Relaxed structures from a DFT study of Al on Ge's site next to interstitial Li in Ge (Fd-3m)

They can include metastable forms and reference structures, such as a clean host or a free molecule. Learned potentials proposed many of the starting structures, and made any amorphous part.

A periodic cell (AlGe255Li), relaxed in HSE06:
257
Lattice="-11.372 11.372 11.372 11.372 -11.372 11.372 11.372 11.372 -11.372" pbc="T T T"
Ge 12.794 7.107 -7.109
Ge 9.948 9.957 -7.113
Ge 14.223 5.694 -5.685
Ge 11.379 8.544 -5.696
Ge 8.528 11.376 -5.687
Ge 7.103 4.266 -4.264
Ge 4.263 7.109 -4.265
Ge 9.904 7.142 -4.311
Ge 7.102 9.957 -4.267
Ge 4.264 12.797 -4.266
Ge 11.323 5.749 -2.892
Ge 2.842 2.848 -2.838
Ge 5.683 5.688 -2.842
Ge 17.058 5.671 -2.846
Ge 2.842 8.527 -2.84
Ge 8.519 8.544 -2.836
Ge 14.2 8.529 -2.846
Ge 5.683 11.377 -2.843
Ge 2.842 14.216 -2.844
Ge 1.42 1.422 -1.421
Ge 7.103 1.422 -1.42
Ge 18.49 1.419 -1.417
Ge 4.263 4.267 -1.419
Ge 9.937 4.264 -1.422
Li 12.819 4.291 -1.395
Ge 15.633 4.27 -1.416
Ge 1.42 7.107 -1.42
Ge 7.106 7.107 -1.421
Ge 12.798 7.104 -1.416
Ge 4.265 9.951 -1.422
Ge 9.948 9.961 -1.417
Ge 1.422 12.794 -1.422
Ge 7.105 12.798 -1.421
Ge 4.264 15.638 -1.423
Ge 1.423 18.479 -1.423
Ge 2.842 0 0
Ge 14.223 0.001 0.008
Ge -0.001 2.844 -0.001
Ge 5.683 2.844 0.002
Ge 17.058 2.84 -0.015
Ge 2.841 5.687 0.001
Ge 8.53 5.694 0.008
Ge -0.002 8.529 0
Ge 5.686 8.53 0.001
Ge 11.369 8.529 -0.015
Ge 2.843 11.372 -0.001
Ge 8.525 11.378 0
Ge 0.005 14.22 -0.001
Ge 5.684 14.218 -0.001
Ge 2.844 17.059 -0.001
Ge 0.003 19.899 -0.001
Ge 11.323 2.794 0.063
Al 14.293 5.765 0.079
Ge 1.421 -1.421 1.422
Ge 12.794 -1.423 1.421
Ge 18.479 -1.419 1.421
Ge -1.423 1.425 1.421
Ge 4.263 1.421 1.422
Ge 15.639 1.431 1.424
Ge 1.42 4.266 1.421
Ge 7.106 4.265 1.421
Ge 12.798 4.27 1.418
Ge 18.47 4.269 1.42
Ge -1.423 7.108 1.422
Ge 4.265 7.105 1.419
Ge 9.96 7.11 1.424
Ge 1.422 9.95 1.42
Ge 12.798 9.941 1.42
Ge 7.11 9.95 1.421
Ge -1.413 12.802 1.42
Ge 4.266 12.793 1.42
Ge 1.424 15.639 1.42
Ge -1.422 18.481 1.42
Ge 4.262 18.477 1.422
Ge 9.904 1.375 1.457
Ge 2.844 -2.842 2.843
Ge 8.528 -2.846 2.844
Ge 14.216 -2.843 2.844
Ge 19.9 -2.841 2.84
Ge 0 0.005 2.84
Ge 5.683 -0.001 2.845
Ge 17.057 0.003 2.842
Ge 2.842 2.846 2.841
Ge 14.2 2.84 2.843
Ge -0.002 5.686 2.843
Ge 5.686 5.687 2.844
Ge 11.369 5.671 2.843
Ge -2.841 8.531 2.845
Ge 2.842 8.523 2.837
Ge 8.532 8.528 2.842
Ge 0.001 11.373 2.841
Ge 5.687 11.371 2.84
Ge -2.842 14.216 2.841
Ge 2.845 14.216 2.841
Ge 0.001 17.06 2.841
Ge 11.379 -0.01 2.858
Ge 8.519 2.85 2.858
Ge 7.107 -4.265 4.267
Ge 12.793 -4.264 4.265
Ge 4.264 -1.422 4.267
Ge 9.948 -1.427 4.271
Ge 15.636 -1.419 4.264
Ge 1.422 1.426 4.262
Ge 7.101 1.419 4.271
Ge 12.798 1.419 4.275
Ge 18.478 1.425 4.263
Ge -1.423 4.265 4.264
Ge 4.265 4.264 4.265
Ge 9.948 4.269 4.275
Ge 15.635 4.269 4.255
Ge -4.245 7.108 4.285
Ge 1.422 7.106 4.264
Ge 7.11 7.107 4.264
Ge 12.798 7.106 4.255
Ge 4.268 9.94 4.254
Ge 9.954 9.949 4.263
Ge -1.418 9.951 4.265
Ge -4.264 12.797 4.265
Ge 1.423 12.794 4.26
Ge 7.114 12.791 4.259
Ge -1.421 15.638 4.26
Ge 4.264 15.637 4.263
Ge 14.214 -5.686 5.686
Ge 5.685 -2.844 5.689
Ge 11.372 -2.846 5.691
Ge 17.055 -2.842 5.685
Ge 2.843 0.006 5.682
Ge 8.528 -0.001 5.69
Ge 14.214 -0.004 5.692
Ge -0.001 2.845 5.684
Ge 5.683 2.843 5.691
Ge 11.371 2.842 5.689
Ge 17.054 2.848 5.681
Ge -2.83 5.687 5.699
Ge 2.843 5.685 5.686
Ge 8.524 5.686 5.692
Ge 14.216 5.687 5.683
Ge -5.684 8.531 5.689
Ge 0.001 8.527 5.687
Ge 5.687 8.526 5.685
Ge 11.376 8.525 5.681
Ge -2.846 11.369 5.683
Ge 2.838 11.353 5.667
Ge 8.533 11.371 5.685
Ge -5.688 14.216 5.686
Ge -0.005 14.21 5.683
Ge 5.701 14.222 5.676
Ge -2.862 17.053 5.667
Ge 7.118 -7.103 7.105
Ge 12.792 -7.107 7.108
Ge 4.267 -4.262 7.117
Ge 9.949 -4.265 7.111
Ge 1.426 -1.411 7.105
Ge 7.106 -1.423 7.111
Ge 12.794 -1.424 7.112
Ge -1.422 1.424 7.107
Ge 4.264 1.42 7.111
Ge 9.95 1.421 7.11
Ge -4.265 4.265 7.106
Ge 1.422 4.264 7.108
Ge 7.105 4.265 7.112
Ge 12.795 4.266 7.106
Ge -7.107 7.108 7.106
Ge -1.413 7.106 7.116
Ge 4.266 7.106 7.107
Ge 9.954 7.107 7.106
Ge 1.423 9.946 7.108
Ge 7.114 9.945 7.105
Ge -4.264 9.951 7.111
Ge 4.299 12.747 7.061
Ge -7.109 12.802 7.116
Ge -1.425 12.79 7.104
Ge 1.421 15.636 7.095
Ge 8.532 -8.53 8.528
Ge 11.371 -5.687 8.53
Ge 8.524 -2.847 8.533
Ge -0.001 0.003 8.528
Ge 5.682 -0.005 8.533
Ge 11.371 -0.002 8.531
Ge -2.845 2.844 8.528
Ge 2.842 2.842 8.53
Ge 8.528 2.842 8.53
Ge -5.686 5.686 8.527
Ge 0.005 5.685 8.534
Ge 5.684 5.685 8.532
Ge 11.373 5.685 8.528
Ge -8.529 8.529 8.527
Ge -2.842 8.527 8.53
Ge 2.845 8.527 8.53
Ge 8.534 8.526 8.529
Ge -5.688 11.372 8.53
Ge -0.005 11.369 8.524
Ge 5.701 11.362 8.536
Ge -2.847 14.21 8.524
Ge 2.906 14.166 8.48
Ge 9.951 4.265 9.95
Ge 9.949 -7.106 9.952
Ge 7.098 -4.266 9.955
Ge 4.263 -1.431 9.955
Ge 9.949 -1.422 9.951
Ge 1.423 1.42 9.952
Ge 7.107 1.42 9.951
Ge -1.421 4.264 9.951
Ge 4.264 4.263 9.952
Ge -4.265 7.106 9.951
Ge 1.424 7.106 9.953
Ge 7.108 7.108 9.95
Ge -7.109 9.95 9.951
Ge -1.421 9.946 9.952
Ge 4.264 9.949 9.951
Ge 9.955 9.948 9.951
Ge 1.421 12.781 9.95
Ge 8.526 -5.685 11.373
Ge 5.708 -2.821 11.389
Ge 2.844 -0.003 11.373
Ge 8.542 0.013 11.373
Ge 0.001 2.842 11.371
Ge 5.686 2.841 11.372
Ge -2.843 5.685 11.372
Ge 2.844 5.685 11.373
Ge 8.529 5.686 11.371
Ge -5.692 8.523 11.371
Ge 0.001 8.527 11.374
Ge 5.687 8.529 11.373
Ge -2.862 11.353 11.367
Ge 8.535 11.368 11.371
Ge 4.321 -4.208 12.85
Ge 7.128 -1.401 12.794
Ge -1.418 1.42 12.793
Ge 4.265 1.42 12.794
Ge -4.264 4.264 12.794
Ge 1.423 4.263 12.793
Ge 7.107 4.265 12.792
Ge -1.422 7.106 12.795
Ge 4.262 7.108 12.791
Ge -4.275 9.94 12.797
Ge 8.524 -8.524 14.211
Ge 5.708 -5.669 14.237
Ge 2.86 -2.821 14.237
Ge 0.004 -0.005 14.211
Ge 5.688 0.003 14.217
Ge -2.838 2.843 14.212
Ge 2.843 2.841 14.215
Ge -5.685 5.687 14.215
Ge 0.003 5.685 14.213
Ge 5.681 5.685 14.21
Ge 1.422 1.42 15.636
Ge -1.417 4.265 15.634
Ge 4.263 4.265 15.636
Ge 7.097 7.111 15.626
Ge 4.265 -1.401 15.656
Ge 2.844 0.013 17.071
Ge 0.001 2.842 17.056
Ge -2.837 5.685 17.054
Ge 1.422 -1.422 18.478
Ge -1.419 1.421 18.479
Ge 0.001 -0.002 19.9

A periodic cell (AlGe255Li), relaxed in r2SCAN:
257
Lattice="-11.352 11.352 11.352 11.352 -11.352 11.352 11.352 11.352 -11.352" pbc="T T T"
Ge 12.771 7.095 -7.096
Ge 9.93 9.94 -7.101
Ge 14.198 5.685 -5.676
Ge 11.358 8.529 -5.686
Ge 8.512 11.356 -5.677
Ge 7.089 4.259 -4.256
Ge 4.255 7.096 -4.257
Ge 9.886 7.13 -4.303
Ge 7.088 9.94 -4.259
Ge 4.256 12.774 -4.258
Ge 11.302 5.74 -2.887
Ge 2.836 2.843 -2.832
Ge 5.673 5.678 -2.837
Ge 17.028 5.661 -2.84
Ge 2.837 8.512 -2.835
Ge 8.503 8.529 -2.831
Ge 14.174 8.514 -2.84
Ge 5.672 11.357 -2.837
Ge 2.837 14.191 -2.839
Ge 1.417 1.42 -1.418
Ge 7.089 1.419 -1.417
Ge 18.457 1.416 -1.414
Ge 4.255 4.26 -1.416
Ge 9.917 4.257 -1.419
Li 12.79 4.276 -1.4
Ge 15.605 4.264 -1.412
Ge 1.417 7.094 -1.417
Ge 7.093 7.095 -1.418
Ge 12.777 7.091 -1.412
Ge 4.257 9.933 -1.419
Ge 9.93 9.943 -1.414
Ge 1.419 12.772 -1.42
Ge 7.092 12.775 -1.418
Ge 4.256 15.61 -1.42
Ge 1.42 18.446 -1.42
Ge 2.837 0 0
Ge 14.198 0 0.009
Ge -0.002 2.839 0
Ge 5.673 2.839 0.002
Ge 17.028 2.835 -0.015
Ge 2.836 5.677 0.001
Ge 8.513 5.685 0.009
Ge -0.002 8.514 0
Ge 5.675 8.516 0.001
Ge 11.349 8.514 -0.015
Ge 2.837 11.352 0
Ge 8.509 11.359 0
Ge 0.005 14.195 -0.001
Ge 5.674 14.193 0
Ge 2.838 17.029 -0.001
Ge 0.002 19.864 0
Ge 11.302 2.789 0.065
Al 14.269 5.755 0.08
Ge 1.418 -1.418 1.419
Ge 12.771 -1.421 1.42
Ge 18.446 -1.416 1.419
Ge -1.421 1.422 1.419
Ge 4.255 1.419 1.42
Ge 15.611 1.429 1.422
Ge 1.417 4.258 1.419
Ge 7.093 4.257 1.42
Ge 12.777 4.264 1.416
Ge 18.437 4.261 1.418
Ge -1.421 7.095 1.42
Ge 4.257 7.093 1.417
Ge 9.942 7.098 1.422
Ge 1.419 9.932 1.418
Ge 7.097 9.933 1.419
Ge 12.775 9.924 1.418
Ge -1.411 12.78 1.418
Ge 4.258 12.771 1.418
Ge 1.421 15.612 1.418
Ge -1.42 18.448 1.418
Ge 4.254 18.445 1.42
Ge 9.886 1.372 1.454
Ge 2.838 -2.836 2.838
Ge 8.513 -2.841 2.84
Ge 14.19 -2.838 2.84
Ge 19.865 -2.836 2.835
Ge 0 0.005 2.835
Ge 5.673 -0.001 2.84
Ge 17.027 0.003 2.837
Ge 2.837 2.841 2.837
Ge 14.174 2.835 2.839
Ge -0.002 5.676 2.838
Ge 5.675 5.677 2.84
Ge 11.349 5.661 2.839
Ge -2.836 8.517 2.841
Ge 2.836 8.508 2.833
Ge 8.516 8.513 2.837
Ge 0 11.352 2.837
Ge 5.677 11.351 2.836
Ge -2.838 14.191 2.837
Ge 2.839 14.191 2.836
Ge 0 17.03 2.836
Ge 11.358 -0.01 2.853
Ge 8.503 2.845 2.853
Ge 15.607 4.261 4.248
Ge 12.775 7.093 4.248
Ge 4.26 9.922 4.246
Ge 7.094 -4.258 4.26
Ge 12.77 -4.257 4.258
Ge 4.256 -1.419 4.26
Ge 9.93 -1.425 4.264
Ge 15.608 -1.416 4.257
Ge 1.419 1.423 4.255
Ge 7.088 1.416 4.264
Ge 12.775 1.416 4.268
Ge 18.445 1.423 4.256
Ge -1.421 4.257 4.257
Ge 4.257 4.257 4.258
Ge 9.93 4.262 4.268
Ge -4.237 7.096 4.278
Ge 1.419 7.093 4.257
Ge 7.097 7.094 4.257
Ge -1.416 9.933 4.258
Ge 9.936 9.932 4.256
Ge -4.257 12.774 4.258
Ge 1.42 12.771 4.252
Ge 7.101 12.768 4.251
Ge -1.419 15.611 4.252
Ge 4.257 15.609 4.255
Ge 14.189 -5.676 5.677
Ge 5.675 -2.839 5.679
Ge 11.352 -2.841 5.681
Ge 17.025 -2.836 5.675
Ge 2.837 0.007 5.672
Ge 8.512 -0.001 5.681
Ge 14.189 -0.004 5.683
Ge -0.001 2.839 5.675
Ge 5.672 2.838 5.681
Ge 11.351 2.837 5.679
Ge 17.023 2.843 5.671
Ge -2.826 5.677 5.689
Ge 2.837 5.675 5.677
Ge 8.509 5.676 5.683
Ge 14.19 5.677 5.673
Ge -5.674 8.517 5.679
Ge 0 8.512 5.677
Ge 5.677 8.511 5.675
Ge 11.356 8.51 5.671
Ge -2.841 11.35 5.674
Ge 2.832 11.333 5.657
Ge 8.518 11.351 5.675
Ge -5.678 14.191 5.677
Ge -0.006 14.185 5.672
Ge 5.69 14.197 5.666
Ge -2.858 17.023 5.657
Ge 4.292 12.724 7.049
Ge 7.105 -7.09 7.093
Ge 12.769 -7.094 7.096
Ge 4.259 -4.254 7.105
Ge 9.931 -4.257 7.099
Ge 1.423 -1.409 7.093
Ge 7.093 -1.42 7.099
Ge 12.771 -1.422 7.1
Ge -1.42 1.422 7.095
Ge 4.256 1.418 7.098
Ge 9.932 1.419 7.098
Ge -4.258 4.257 7.094
Ge 1.419 4.256 7.096
Ge 7.092 4.257 7.1
Ge 12.772 4.258 7.094
Ge -7.095 7.095 7.094
Ge -1.411 7.094 7.104
Ge 4.258 7.093 7.095
Ge 9.936 7.095 7.094
Ge -4.257 9.933 7.099
Ge 1.42 9.928 7.096
Ge 7.101 9.927 7.093
Ge -7.097 12.78 7.104
Ge -1.423 12.768 7.092
Ge 1.418 15.609 7.08
Ge 8.516 -8.515 8.513
Ge 11.35 -5.677 8.515
Ge 8.509 -2.842 8.519
Ge -0.001 0.003 8.513
Ge 5.671 -0.005 8.519
Ge 11.351 -0.001 8.516
Ge -2.84 2.839 8.514
Ge 2.837 2.837 8.515
Ge 8.512 2.837 8.516
Ge -5.677 5.676 8.513
Ge 0.005 5.675 8.52
Ge 5.674 5.675 8.517
Ge 11.352 5.675 8.513
Ge -8.514 8.514 8.513
Ge -2.838 8.512 8.515
Ge 2.839 8.511 8.515
Ge 8.518 8.511 8.515
Ge -0.006 11.348 8.509
Ge 5.69 11.342 8.521
Ge -5.678 11.352 8.515
Ge 2.902 14.14 8.465
Ge -2.843 14.185 8.509
Ge 9.931 -7.093 9.935
Ge 7.086 -4.258 9.938
Ge 4.255 -1.428 9.938
Ge 9.931 -1.419 9.934
Ge 1.42 1.417 9.935
Ge 7.094 1.418 9.934
Ge -1.419 4.256 9.934
Ge 4.256 4.256 9.935
Ge 9.933 4.258 9.932
Ge -4.258 7.093 9.933
Ge 1.421 7.094 9.936
Ge 7.095 7.095 9.933
Ge -7.097 9.932 9.933
Ge -1.419 9.928 9.935
Ge 4.257 9.931 9.934
Ge 9.937 9.93 9.934
Ge 1.418 12.756 9.933
Ge -2.858 11.333 11.347
Ge 8.51 -5.675 11.353
Ge 5.698 -2.815 11.37
Ge 2.838 -0.003 11.353
Ge 8.526 0.013 11.353
Ge 0 2.837 11.352
Ge 5.675 2.836 11.352
Ge -2.838 5.675 11.352
Ge 2.838 5.675 11.353
Ge 8.514 5.676 11.352
Ge -5.682 8.508 11.351
Ge 0 8.512 11.354
Ge 5.677 8.514 11.353
Ge 8.52 11.348 11.352
Ge 4.313 -4.201 12.827
Ge 7.115 -1.398 12.772
Ge -1.416 1.418 12.771
Ge 4.257 1.418 12.772
Ge -4.257 4.257 12.771
Ge 1.42 4.256 12.771
Ge 7.094 4.257 12.769
Ge -1.42 7.093 12.772
Ge 4.254 7.096 12.769
Ge -4.269 9.922 12.775
Ge 8.509 -8.509 14.186
Ge 5.698 -5.658 14.213
Ge 2.855 -2.816 14.213
Ge 0.004 -0.005 14.186
Ge 5.678 0.003 14.193
Ge -2.834 2.838 14.187
Ge 2.838 2.836 14.19
Ge -5.675 5.677 14.19
Ge 0.002 5.675 14.189
Ge 5.67 5.675 14.185
Ge 4.257 -1.398 15.63
Ge 1.419 1.418 15.609
Ge -1.415 4.257 15.607
Ge 4.255 4.257 15.609
Ge 7.083 7.098 15.598
Ge 2.838 0.013 17.041
Ge 0.001 2.837 17.027
Ge -2.832 5.676 17.024
Ge 1.419 -1.419 18.446
Ge -1.417 1.419 18.447
Ge 0.001 -0.001 19.866
